With hybrid DFT (HSE06), we obtain for Hf$_3$C$_2$ (#166) a density of states within about 0.2 eV of the Fermi energy of 0.398 states/eV per atom. With DFT (PBEsol), we obtain for MgCd$_2$SSe$_2$ (#44) an elastic-constant Debye temperature T$_D$ of 209.2 K.